Simulation summary

decomposition step of surface-bound cyclic C(CH2CH3)CH2CH2CH2CH2 to cyclic C(CH2CH3)CH2CH2CH2CH plus adsorbed H on Rh(111); rev-vdW-DF2 (remark: not checked against measurements); Δ_rE for separately adsorbed species -0.52 eV
w-AlN:Sc with Sc at 8.33% of cation sites, Al44Sc4N48 SQS (one configuration), (0001) film strained biaxially by -1%, homogeneous +P to -P or reverse switching through the layered hexagonal structure; r²SCAN (remark: not checked against measurements); polarisation switching barrier 465.0 meV per formula unit; reaction energy of polarization switching, E_final − E_initial, without dopant rearrangement 0.0 meV per formula unit
α-cristobalite SiO2(101) surface with 4.9 single silanol groups per nm², band of the O-H stretch of weakly hydrogen-bonded OH bonded to Si (2 modes per cell) at the reacting site before the step O-H* + HfBr4 → O-HfBr3* + HBr, cell area 1.6 nm²; r2SCAN+rVV10; mean bond distance of the stretching bonds 0.968 Å; longitudinal Cartesian force constant between the bonded atoms 47.1 eV/Å²; length of the H···O hydrogen bond 2.30 Å
non-crystalline HfO2 with 6.7 surface OH groups per square nanometer, reaction O-[C4H12NSi]* + HfCp(OMe)3 → O-Hf(C5H5)(OMe)2* + [C4H12NSi]OMe (HfCp(OMe)3 = (cyclopentadienyl)trimethoxohafnium) at a full inhibitor layer of bis(dimethylamino)dimethylsilane (bound by SiMe2(NMe2)2 + H* → SiC4H12N* + C2H7N; 1.7 per nm²), 1.19 nm² surface unit cell, gas-phase pressure of 10 Pa; transition-state theory on rev-vdW-DF2//r2SCAN+rVV10 (remark: not checked against measurements; no saddle was found; one patch of a glass that a learned potential made; the products lie above the transition state; with estimated vibrations); lg(r_net / s⁻¹) per site, competing pathways excluded, T = 150 °C -10.1; lg(r_net / s⁻¹) per site, competing pathways excluded, T = 250 °C -9.6; lg(r_net / s⁻¹) per site, competing pathways excluded, T = 350 °C -9.3
otherwise H-covered Si0.75Ge0.25(001)-2×1, strained to the lattice of Si (−1.0%), reaction Cl* + H* → HCl(g) (recombinative desorption) at the two atoms of one dimer (Si-Cl and Ge-H), 2.36 nm² cell; HSE06-D3(BJ)//r2SCAN+rVV10 (remark: r2SCAN+rVV10 missed its lab check on barriers; no saddle was found; one random arrangement of the alloy); forward activation energy 2.62 eV
gaseous InHMe, name: hydrido(methyl)indium; ωB97M-V without VV10//ωB97X-D3(BJ) (remark: not checked against measurements); α_iso (static, electronic) 9.48 Å3
SiC (polytype 3C, space group F-43m, dopant B, Si-site dopant occupancy 3.7%, concentration 1.8×10²¹ cm⁻³), periodic dopants in the neutral charge state, lattice vectors of the r2SCAN-relaxed undoped host, spin-orbit effects omitted; TASK on r2SCAN geometries (remark: the same calculation in HSE06 missed its lab check); hole optical effective mass 0.680 m₀; unscreened Drude plasma energy 1.91 eV
GaP in F-43m, Sb on P's site at the antiphase boundary on (110), after sliding sideways from the ideal structure, charge 0; r2SCAN (VASP); antimony Bader net charge at the nearest site to the fault plane -0.1 e; minimum Sb–P separation for the site nearest the fault plane 2.483 Å; distance of the Sb atom from its nominal position when occupying the site nearest the fault plane 0.06 Å; antimony Bader net charge away from the fault (bulk-like site) -0.4 e; shortest Sb–Ga bond length far from the fault 2.553 Å; off-site shift Δr(Sb) at a site remote from the fault 0.00 Å
clean Si(001)-2×1 with a single Sb atom at the nearest non-bonded equivalent surface site, reaction SiH2Cl2(g) → SiHCl2* + H* (dissociative adsorption) at the two atoms of one dimer (bare Si and bare Si), 2.36 nm² surface cell; r2SCAN+rVV10 (remark: this method missed its lab check on barriers); E_a from the adsorbed state 0.20 eV; ΔE_TS with reactants at infinite separation as reference -0.23 eV; reverse activation barrier E_a(rev) 2.22 eV; overall reaction barrier, maximum energy rise from any state to a subsequent state 0.20 eV
AsH3 adsorbed on Mo(110), with half a layer of O in threefold hollows (2×1), coverage 0.89 per nm², intact; r2SCAN+rVV10 (remark: not checked against measurements; at best metastable, as a reacted form is lower in r2SCAN+rVV10); adsorption energy E_ads (negative = exothermic) -0.89 eV
bare Cu2O(111), ordered monolayer of the carboxylic acid C9H18O2 (R-COOH → RCOO* + H*, R = octyl, H* on a surface anion), 3.23 molecules per nm², 1 per cell; BEEF-vdW on rev-vdW-DF2 geometries (remark: not checked against measurements; a non-stoichiometric surface may be more stable; protons moved, so the layer isn't quite the equation's product; includes a rearrangement of the surface); per-molecule reaction energy ΔE_r (from the uncoated surface and gaseous reactant, ΔE_r < 0 favorable) -1.85 eV
Co2(CO)8/SiH4/H2 thermal ALD of CoSi (dosed in that order) on Co/Si-terminated CoSi(100), doses: 10 Pa for 2 s then 100 Pa for 10 s then 100 Pa for 10 s, with 5 s purges; a mean-field microkinetic model on r2SCAN+rVV10//rev-vdW-DF2 (worse than guessing on published processes) (remark: this model missed its lab check; growth from the precursor alone may be false; the model has no sink for the precursor's carbon, so any that stays limits growth; the slab's lower magnetic state isn't used; unlimited, CVD-like growth from an endless supply of gas, off the film's composition, with solid SiO2 favoured); net Co growth per cycle at 200 °C 5.1 atoms/nm²; net Si growth per cycle at 200 °C 10 atoms/nm²